First-principles data

Q: What does r2SCAN give for an In atom (bonded to 5 O; 3.62 Å from the defect) at an O vacancy (charge +2; the missing O was bonded to 1 In and 2 Zn; nearest metals In at 2.4 Å, Zn at 2.4 Å, Zn at 2.7 Å, In at 3.6 Å and In at 3.7 Å) in amorphous oxide of In and Zn in the atomic ratio 5:1 (remark: such values missed their lab check, which had only other elements; a learned potential made the glass)?
A: The quadrupole coupling C_Q of ¹¹⁵In is -62 MHz and the field-gradient asymmetry η is 0.83.